GW (G0W0 from PBEsol) gives cuprite Cu2O (pressurized to 6 GPa) a calculated direct gap Eg,dir of 1.127 eV. Experiment gives Cu2O (Pn-3m) at ambient pressure a band gap of 2.0 eV (0 K).

HSE06@PBE predicts that kotoite-type Mg3B2O6 has a calculated direct gap Eg,dir of 7.351 eV.

PBE predicts that rhombohedral ordered Sc0.75In0.25N [R-3m] (biaxial ε∥ = -0.8%, (0001) plane) has a calculated direct gap Eg,dir of 1.595 eV.

HSE06 predicts that an atomically thin sheet of GeI2 (constrained to the SnI2 lattice) has a calculated direct gap Eg,dir of 3.173 eV.

PBEsol gives monoclinic AsPN2Cl4 [Cm] a calculated direct gap Eg,dir of 2.924 eV.

PBEsol0 gives CsBiO2 [C2/c] a calculated direct gap Eg,dir of 4.053 eV.

rev-vdW-DF2 predicts that tetragonal Na2CdSnO4 (sodium cadmium tin oxide) [I-4m2] (pressurized to 3 GPa) has a calculated direct gap Eg,dir of 1.990 eV.

PBE gives wurtzite SiGe [P63mc] a calculated direct gap Eg,dir of 0.367 eV.

r2SCAN+rVV10 predicts that 1T-SnSe2 [P-3m1] has a calculated direct gap Eg,dir of 1.462 eV. When it is measured, the smallest direct gap is 1.97 eV (CdI2 type, single crystal, 77 K, allowed direct transitions, optical absorption edge).

PBE gives Mg3Zn5O8 [Pm] a calculated direct gap Eg,dir of 1.517 eV.

HSE06@PBE gives tetragonal In2GaYN4 (indium gallium yttrium nitride) [I-4] a calculated direct gap Eg,dir of 2.196 eV.

mBJ gives monoclinic ordered In1.5Al0.5O3 [Cm] a calculated direct gap Eg,dir of 2.706 eV.

r2SCAN0 predicts that rhombohedral Al2NP [R3m] has a calculated direct gap Eg,dir of 1.216 eV.

HSE06@PBE predicts that tetragonal Cs2SiCl2F4 [I4/mmm] (biaxial ε∥ = -0.5%, (110) plane) has a calculated direct gap Eg,dir of 6.996 eV.

PBE predicts that tetragonal TlAl2CAs [P4mm] (biaxial ε∥ = +2%, (001) plane) (remark: doubtful: the gap is so narrow that the bands may be crossed or inverted) has a calculated direct gap Eg,dir of 0.822 eV.

HSE06@PBE gives KNaZn2F6 [Fm-3m] (+1.5% uniaxial strain along [001]) a calculated direct gap Eg,dir of 5.818 eV.